Calculated properties

r2SCAN gives the (011) surface of InB3O6 [Ibam] an E_vac − E_VBM of 8.41 eV.
r2SCAN+rVV10 predicts that Pm-3n Nb3Ge(100) on Pm-3m TmTl(100), fit 2 has an interface separation energy of 3.56 J m⁻², a shortest interfacial contact distance of 2.86 Å and a work function difference (Nb₃Ge minus TmTl) of 0.195 eV.
r2SCAN+rVV10 predicts that rhombohedral Ti₈C₅(0001) on orthorhombic SrSn(001), lattice match 2 has an interface separation energy of 2.00 J m⁻², a shortest interfacial contact distance of 2.20 Å and a work function difference (Ti₈C₅ minus SrSn) of 1.81 eV.
r2SCAN+rVV10 predicts that Pm-3m ScAl3(111) on P63/mmc CuS(0001) has an interface separation energy of 1.72 J m⁻² and a shortest interfacial contact distance of 2.34 Å.
r2SCAN+rVV10 predicts that Pt(111) on BeO(10−10) (wurtzite structure) (remark: this method failed a lab check: a work of adhesion's change between two substrates) has a work of interfacial separation per unit area of 0.870 J m⁻², a work of adhesion (lesser of the work of separation and twice the metal surface energy) of 0.868 J m⁻² and a contact angle of 126 °.
r2SCAN+rVV10 predicts that tetragonal Cu₂ZnGeS₄(001) on 4H SiC(112̄0) has an interface separation energy of 1.34 J m⁻², a shortest interfacial contact distance of 1.98 Å and an interface dipole barrier of -1.03 eV.
r2SCAN+rVV10 predicts that tetragonal CdSnP₂(110) on tetragonal BaTiO₃(100), lattice match 4 has an interface separation energy of 0.731 J m⁻², a shortest interfacial contact distance of 2.10 Å and an interface dipole barrier of 0.384 eV.
r2SCAN+rVV10 predicts that fcc Pt(110) on orthorhombic Pb₃O₄(100) has a shortest interfacial contact distance of 2.02 Å and an interface dipole barrier of 0.307 eV.
r2SCAN+rVV10 predicts that monoclinic Ba₃As₁₄(010) on rhombohedral B(112̄0), lattice match 2 has an interface separation energy of 1.98 J m⁻², a shortest interfacial contact distance of 1.99 Å and an interface dipole barrier of 0.445 eV.
r2SCAN+rVV10 predicts that monoclinic SrNb₂O₆(011) on orthorhombic BaZnOS(010) has an interface separation energy of 0.608 J m⁻², a shortest interfacial contact distance of 2.65 Å and an interface dipole barrier of -0.965 eV.
TASK gives ScCuSeS [C2/m, no. 12] a computed E_g of 1.33 eV.
r2SCAN+rVV10 with HSE06 band edges predicts that a vertical PtSSe/MoSi₂N₄ heterostructure of monolayers (remark: this method failed a lab check: barrier for holes) has a hole barrier from MoSi₂N₄ into PtSSe of -0.000462 eV.
r2SCAN+rVV10 gives fluorite CaF₂(111) on orthorhombic Sr₂PdO₃(101), lattice match 2 an interface separation energy of 0.785 J m⁻², a shortest interfacial contact distance of 2.32 Å and an interface dipole barrier of 1.15 eV.
r2SCAN+rVV10 with HSE06 band edges predicts that trigonal CaMg₂N₂(101̄1) with a hexagonal ZnO(101̄0) overlayer has a hole barrier from ZnO into CaMg₂N₂ of -1.49 eV and an electron barrier from CaMg₂N₂ into ZnO of -2.27 eV.
r2SCAN+rVV10 predicts that the rutile-structured SiO₂(100)/Mo(110) interface (remark: this method failed a lab check: a work of adhesion's change between two substrates) has a work of interfacial separation per unit area of 0.940 J m⁻², a work of adhesion (lesser of the work of separation and twice the metal surface energy) of 0.938 J m⁻² and a contact angle of 136 °.
r2SCAN+rVV10 predicts that fcc Au(111) on orthorhombic Ba₂ZnBi₂(010) has a shortest interfacial contact distance of 2.89 Å and an interface dipole barrier of 2.61 eV.
r2SCAN+rVV10 predicts that I-42m Cu2CdSiTe4(110) on P63/mmc WSe2(0001) has an interface separation energy of 0.209 J m⁻², a shortest interfacial contact distance of 2.47 Å and an interface dipole barrier of 0.549 eV.
r2SCAN+rVV10 predicts that monolayer MoSe2 on Fe(110) has a work per unit area to rigidly separate the interface of 1.40 J m⁻², a monolayer–substrate separation of 2.30 Å, a WF of the contact of 4.91 eV and a VL shift on addition of the two-dimensional layer of -0.365 eV.
r2SCAN+rVV10 gives D022 NbGa₃(001) on hexagonal WC(101̄1) an interface separation energy of 3.85 J m⁻², a shortest interfacial contact distance of 2.29 Å and a work function difference (NbGa₃ minus WC) of 0.222 eV.
r2SCAN+rVV10 predicts that Fm-3m Au(111) on Fm-3m SrS(100) (remark: this method failed a lab check: work of separation) has an interface separation energy of 0.878 J m⁻².
r2SCAN+rVV10 gives F-43m CdTe(110) on Pnma CaTiO3(001) an interface separation energy of 0.381 J m⁻², a shortest interfacial contact distance of 2.25 Å and an interface dipole barrier of 0.695 eV.
r2SCAN+rVV10 predicts that tetragonal YPO₄(110) on zircon-type YVO₄(110), lattice match 2 has an interface separation energy of 2.43 J m⁻², a shortest interfacial contact distance of 2.25 Å and an interface dipole barrier of 0.165 eV.
r2SCAN+rVV10 gives tetragonal Ti₅Te₄(110) on fcc Cu(100), lattice match 2 an interface separation energy of 1.53 J m⁻², a shortest interfacial contact distance of 2.56 Å and a work function difference (Ti₅Te₄ minus Cu) of -0.868 eV.
r2SCAN gives Sr2CdWO6 [P21/c] a bulk modulus of 137 GPa.
r2SCAN+rVV10 with HSE06 band edges predicts that a hexagonal Re(101̄0)/olivine-type BeAl₂O₄(100) Schottky contact (remark: this method failed a lab check: a barrier's change between two metals on one substrate) has an electron injection barrier of 4.71 eV and a hole injection barrier of 3.70 eV.
r2SCAN+rVV10 predicts that rhombohedral LaAlO₃(0001) on TiO₂(101) (P4₂/mnm) has an interface separation energy of 1.91 J m⁻², a shortest interfacial contact distance of 1.88 Å and an interface dipole barrier of -1.06 eV.
r2SCAN+rVV10 with HSE06 band edges gives a vertical HfSSe/PtSeTe heterostructure of monolayers (remark: unreliable, as it has next to no gap; this method failed a lab check: barrier for holes) a hole barrier from PtSeTe into HfSSe of 1.24 eV.
r2SCAN+rVV10 with HSE06 band edges predicts that a hexagonal Re(0001)/antifluorite Na₂Te(111) Schottky contact (remark: this method failed a lab check: a barrier's change between two metals on one substrate) has an electron injection barrier of -0.0128 eV and a hole injection barrier of 2.73 eV.
r2SCAN+rVV10 gives tetragonal Mn₂Au(001) on monoclinic LuTaO₄(111̄) (remark: this method failed a lab check: work of separation) an interface separation energy of 1.14 J m⁻².
r2SCAN+rVV10 predicts that CsCl-type PrHg(110) on cubic Cu₃NbSe₄(110) (remark: this method failed a lab check: work of separation) has an interface separation energy of 1.31 J m⁻².
r2SCAN+rVV10 predicts that rhombohedral Ba₃Nb₂O₈(011̄5) on hexagonal WSe₂(0001), lattice match 2 has an interface separation energy of 0.369 J m⁻², a shortest interfacial contact distance of 3.00 Å and an interface dipole barrier of 0.0708 eV.
r2SCAN+rVV10 gives orthorhombic Ti₃B₄(001) on rhombohedral NaHF₂(011̄2) (remark: this method failed a lab check: work of separation) an interface separation energy of 0.562 J m⁻².